Computed values

Fm-3m BaF2(111) on C2/c BiVO4(010) by r2SCAN+rVV10 => ideal work of separation 0.706 J m⁻², smallest cross-interface atomic separation 2.26 Å, interface dipole -1.24 eV
F-43m BN(100) on I41/amd BaCu2O2(001) by r2SCAN+rVV10 => ideal work of separation 2.05 J m⁻², smallest cross-interface atomic separation 1.38 Å, interface dipole 1.79 eV